DFT results

* Ag2InAlTe4 (I-4): HSE06 computed electronic band gap 1.52 eV
* Ba2Cu(PO4)2 (C2/m): r2SCAN+U computed electronic band gap 2.46 eV